According to PBEsol, PdAgSrSi2 (I-4m2) has an average DOS within approximately ±0.2 eV of the Fermi level of 0.434 states/eV per atom, a Voigt–Reuss–Hill shear modulus of 47.24 GPa, a modulus of elasticity (Hill average) of 122.1 GPa, a C11 of 159.6 GPa, a C12 of 47.64 GPa and a C13 of 77.79 GPa. According to HSE06, Au2TlNaTe2 (P-3m1) has a calculated band gap of 0.0 eV.